First-principles data

With r²SCAN ΔSCF, we obtain for a C–Ti defect pair (C_O–Ti_Hf) in HfZrO4 (space group Pc, no. 7) (polar orthorhombic phase, Hf and Zr in alternate (001) planes, charge -2, on the O site with 2 Hf at 2.12 to 2.24 Å and 2 Zr at 2.15 to 2.26 Å, atom: Ti with 1 C at 1.88 Å and 6 O at 2.03 to 2.40 Å, part of the defect) (remark: such values missed their lab check, which had only other elements) a Ti 2p binding energy minus that of titanium substituting for hafnium in charge state 0 of -2.22 eV, an initial-state contribution to the Ti 2p core-level shift relative to substitutional Ti on the Hf site in charge state 0 of -1.98 eV and a core-hole screening contribution to the Ti 2p binding-energy shift with respect to substitutional Ti_Hf with charge 0 of -0.24 eV. With DFT (PBEsol), we obtain for the band of the skeletal bend at CH bonded to two C and Ru (the lower in wavenumber of 2 such; 3 modes per cell) at the reacting site after the step Ru(EtCp)2 → C14H17Ru* + H* (Ru(EtCp)2 dissociates at a C-H bond of an ethyl's CH3) on bare iridium (111) substrate (slab model with a cell area of 1.0 nm²) (remark: not checked against measurements; the product may have lower forms) an infrared band strength per cell for out-of-plane polarisation of 12 km/mol. Calculations on Sc substituting for Si in 4H-SiC (4H polytype, quasicubic silicon site, -1 charge state) with r²SCAN + T-matrix (remark: not checked against measurements; the defect's scattering is probably a little low; a charged defect's resonance can depend on the cell's size) yield a minimum resonant phonon-scattering frequency, sharp or broad, from the phase shifts δ(ω) of 5.6 THz. Calculations on the Br interstitial in hafnon (HfSiO4) (in the lowest-energy configuration along its migration path) with DFT (PBEsol) (remark: a rival form or path lies close; not checked against measurements) yield a relaxation volume at charge +1, Fermi level at the top of the valence band of 14.0 Å³ and a charge-state +1 relaxation volume, Fermi level pinned to the conduction band edge of 17.7 Å³. With HSE06-D3(BJ)//r²SCAN+rVV10, we obtain for the reaction O-H* + SiH2(NHtBu)2 → O-SiH2(NHtBu)* + tBuNH2 (first ligand exchange) on hydroxylated monoclinic HfO2 (-111) with terminal and bridging OH densities of 2.3 and 2.3 nm⁻² respectively (computational cell spanning 1.31 nm^2) a calculated gap between the highest occupied and lowest unoccupied levels of the unreacted thin slab (surface states included) of 5.93 eV, a highest occupied level of the slab relative to the vacuum level before the reaction of -7.75 eV, an E_LUMO − E_vac of the slab before reaction of -1.82 eV, a calculated post-reaction bandgap of the thin slab with surface states included and any volatile product desorbed of 5.71 eV, a slab HOMO energy vs. vacuum after reaction (any gas-phase product removed) of -6.92 eV and a slab ε_LUMO referenced to the vacuum level (after the step, any evolved gas removed) of -1.21 eV. Calculations on an Al atom (in AlCl2; bonded to 2 Cl, and to 2 N of the surface) of the adsorbed product of the step N-H* + AlCl3 → N-AlCl2* + HCl on TiN(111) with a full NH adlayer extending the nitrogen sublattice (adsorbed at a surface density of 1.08 × 10¹⁴ per cm²) with RPBE ΔSCF on r²SCAN+rVV10 geometries (remark: its lab check passed, but had no case like this; an idealized termination; its calibration, in a metal, may not carry over; the product may have lower forms) yield a BE(Al 2p3/2) relative to the Fermi edge with single-line experimental calibration of 74.15 eV. Calculations on a Ga vacancy near the interface of SiO2 on the polar faces of Al0.25Ga0.75N (0.8 Å into the Al0.25Ga0.75N from interface 1, the metal face, (0001), of Al0.25Ga0.75N against SiO2, at a site bonded to 3 N + 1 O) with HSE06 hybrid DFT (remark: one site in one model; this method missed its lab check) yield an isotropic HFCC (14N) of the atom with the largest spin population, charge state +1 of 27.7 MHz. With r²SCAN+rVV10, we obtain for Ru(0001), with a quarter layer of O in hcp hollows (2×2), after adsorbing 15.9 F per nm² (1.01 nm² cell) (remark: a rebuilt layer, which a real surface needn't reach) a mean Bader charge of added F bonded to 1 Ru of -0.51 e and a mean bonded F-Ru interatomic distance, added F attached to 1 Ru of 1.852 Å.